Simulation summary

Compound & Symmetry & System & Method & Formation energy from the elements [eV atom⁻¹] & experiment \\
\hline
TlBiS2 & R-3m & - & HSE06+D3 & -0.5 & - \\
ordered Zr$_{1.5}$Ti$_{0.5}$Ni & #42 & - & r²SCAN & -0.3 & - \\
SnRbCsI$_6$ & #118 & - & r2SCAN+rVV10 & -1.0 & - \\
YbCO & #12 & - & r2SCAN+rVV10 & -1.9 & - \\
InCo$_3$Y$_2$ & #194 & NSP calculation & r²SCAN & 0.0 & - \\
GdRb$_3$F$_6$ & #87 & - & r²SCAN & -3.5 & - \\
SrO$_2$ & #15 & - & HSE & -1.9 & SrO2 (I4/mmm): formation enthalpy = -153.6 kcal/mol (298 K) \\
ZrPdS$_2$ & #156 & - & r²SCAN & -1.3 & - \\
NiCe$_2$Ge$_6$ & #12 & - & r²SCAN & -0.6 & - \\
Fe$_2$Sr$_2$O$_5$ & #139 & - & r2SCAN+U & -2.3 & Fe2Sr2O5 (Ima2): formation enthalpy = -509.6 kcal/mol (298 K) \\
RhBaN & #194 & NSP calculation & r2SCAN+rVV10 & -0.6 & - \\
AlB3O3N(BO3) & P-6 & - & r²SCAN & -2.3 & - \\